Calculated properties

crystal, space group, case, method, result
cubic ZnCoMn2, "F-43m, no. 216", -, TASK, density of states within about 0.2 eV of the Fermi energy 0.792 states/eV per atom; average vF 3.170 10⁵ m/s; spin polarisation near the Fermi level -59.47 %; maximum local spin moment 3.689 μB
hexagonal Ga3NiSc3Ge2(10-10) surface, "P-62m, no. 189", slab thickness = 17.2 Å, r2SCAN, density of states within about 0.2 eV of the Fermi energy 0.411 states/eV per atom